1. Sr2HfZrO6 in I4/m, (100)-oriented surface, 11.5 Å thin film: r²SCAN ionization potential 6.22 eV
2. Sn4GeSeTe4 in R3m, (11-20) surface, 4.4 Å film: GGA-PBE E_surf 0.16 J m⁻²
3. In2Sb6Se6Te5S, sheet: GGA-PBEsol EA 4.89 eV
4. InAlN2 in P3m1, (11-20) surface, 9.9 Å film: HSE06@PBE EA 4.00 eV
5. Ga2AlPAs2 in Imm2: PET-OMAD-S (machine-learned potential) G_H 38.38 GPa, isotropic Young's modulus in the Voigt–Reuss–Hill (VRH) scheme 97.32 GPa
6. PtNiGeSi in Pmn21, (100) surface, 8.7 Å film: PET-OMat-S (machine-learned potential) E_surf 1.28 J m⁻²
7. Te8S in C2, (100)-oriented surface, 11.0 Å thin film: HSE06@PBE (remark: doubtful: the k-points may have missed a band edge, or a crossing of bands) calculated bandgap 1.29 eV
8. ZrNbC2 in R-3m, (11-20)-oriented surface, 9.7 Å thin film: GGA-PBE mean nearest-neighbour distance 2.176 Å, slab thickness between the outermost nuclei 7.992 Å, minimum nearest-neighbour distance 2.074 Å